First-principles data

* TaTi3Si4 (Pm): LDA density of states within about 0.2 eV of the Fermi energy 0.453 states/eV per atom
* Al$_{5}$As$_{6}$Ga (Pmm2, No. 25): PBEsol theoretical band gap 1.3 eV
* PdAuAg6 (P4/mmm), -2.4% biaxial strain in the (001) plane: PBEsol volume 16 Å³/atom
* YNi2Si2 (I4/mmm): PBE density of states within about 0.2 eV of the Fermi energy 0.610 states/eV per atom
* CGeSi$_{2}$ (Pm, No. 6): PBEsol density of states within about 0.2 eV of the Fermi energy 0.074 states/eV per atom
* InAl2GaS6 (R3): PET-MAD-S 1.6+D3(BJ) (machine-learned potential) volume 18 Å³/atom
* ordered MoS$_{1.5}$Se$_{0.5}$, atomically thin sheet: PBE theoretical band gap 1.6 eV
* Cu (Fm-3m, No. 225): PBEsol elastic tensor component C$_{44}$ 91.48 GPa, Hill-averaged Poisson ratio 0.342, polycrystalline longitudinal elastic wave velocity v$_{l}$ 5.138 km/s, aggregate shear-wave velocity V$_{S}$ 2.518 km/s, Θ$_{D}$ (elastic) 373.6 K; vs lab value: C44 75.4 GPa (single crystal, 298 K, adiabatic), Poisson's ratio 0.343 (A1 (fcc)), longitudinal speed of sound 5.01 km/s (298 K), transverse speed of sound 2.31 km/s (298 K, isotropic medium value), Debye temperature 315 K (fcc)
* HfSeTe (C2/m, No. 12), -1.5% uniaxial strain along [010], other dimensions held: PBE+D3(BJ) mean nearest-neighbour (NN) spacing 2.725 Å, min. Te–1NN distance 2.878 Å, maximum first-shell bond length around tellurium 2.885 Å
* Ni$_{2}$O$_{6}$Te (P4$_{2}$/mnm, No. 136): PBE volume 10 Å³/atom
* AlLa$_{2}$O$_{6}$Y (P-6m2, No. 187): PBE electron effective mass 0.45 m_0
* GeO$_{8}$Ti$_{2}$Zr (P-1, No. 2): SevenNet-0 (machine-learned potential) volume 11 Å³/atom
* Al$_{4}$BiP$_{2}$Sb (Pmm2, No. 25): PBE0 theoretical band gap 1.4 eV
* MnS$_{5}$Zn$_{4}$ (P3m1, No. 156), P3m1 order with 20% unlike pairs: PBE volume 21 Å³/atom
* SnReS4 (P3m1): PET-OMat-S (machine-learned potential) (remark: doubtful: it includes the strain energy of another functional's geometry) heat of formation -0.2 eV/atom
* ordered PbZr$_{0.5}$Ti$_{0.5}$O$_{3}$ (R3m, No. 160): PBE mean nearest-neighbour (NN) spacing 2.067 Å, cell parameter along the c axis 14.39 Å, minimum nearest-neighbour distance for Pb 2.472 Å
* SiGe9 (R3m): GFN1-xTB (tight binding) volume 24 Å³/atom
* fluorite-type PtSn$_{2}$ (Fm-3m, No. 225): PBE bulk elastic modulus 92 GPa
* SSn, atomically thin sheet: PBEsol theoretical direct band gap 1.276 eV
* epsilon-FeSi (P213), at 8 GPa: PBE unit cell dimension a 4.414 Å, density 6.482 g/cc, mean nearest-neighbour (NN) spacing 2.267 Å, min. Si–1NN distance 2.267 Å, maximum first-shell bond length around silicon 2.735 Å, relative volume variation -3.322 %; vs lab value: FeSi (B20, P213) at ambient pressure: a = 4.49 Å (powder, mechanically alloyed, formed alongside B2 Fe(Al,Si)); FeSi (P213) at ambient pressure: density 6.17 g/cm³
* ordered W$_{0.5}$Mo$_{0.5}$Si$_{2}$ (P2, No. 3): PET-OMat-S (machine-learned potential) heat of formation -0.4 eV/atom
* Al$_{6}$Ru$_{3}$Ti (Amm2, No. 38), -1% biaxial strain in the (010) plane: PBEsol volume 14 Å³/atom
* AlAsGaN (P3m1, No. 156), on the lattice of GaAlNP: PBEsol (remark: doubtful: differences from other cells or methods may come from unequal k-meshes, smearings or other settings) lowest ω$_{opt}$(Γ) (< 0 if imaginary) 72.71 1/cm
* Br$_{2}$CsIPb (P4/mmm, No. 123): PBEsol volume 44 Å³/atom